Simulation summary

| Crystal | System | Theory | Remark | Principal component of A(¹⁴N) with the smallest absolute value [MHz] | Intermediate-magnitude principal value of the ¹⁴N hyperfine tensor [MHz] | ¹⁴N hyperfine A-tensor eigenvalue with the largest absolute value [MHz] | Core-polarization contribution to the ¹⁴N isotropic hyperfine coupling constant [MHz] |
|---|---|---|---|---|---|---|---|
| wurtzite aluminum nitride | sodium substitutional on aluminum, charge +2, spin 1, about C3v symmetry, nucleus: N with 4 Al at 1.86 to 1.90 Å, 2.86 Å from the atom with the most spin, mean of 6 alike | DFT-HSE06 | the ground state is unsure; may be spin-contaminated | 0.26 | 0.30 | 4.79 | -1.41 |